DFT results

| compound | symmetry | system | theory | total magnetic moment difference (cell with one vacancy minus perfect cell) [Bohr magnetons] |
|---|---|---|---|---|
| tetragonal HfN2Sc | I4_1/amd | neutral vacant N site | DFT (r2SCAN) | 0.00 |
| tetragonal Al4SnTe4 | I-4 | neutral vacant Al site | r2SCAN+rVV10 | 0.77 |
| Hf6AgHg | Pm-3 | neutral Hg vacancy | r2SCAN+rVV10 | 0.00 |
| pyrochlore Ir2La2O7 | - | neutral vacant O site | DFT (r2SCAN) | 3.03 |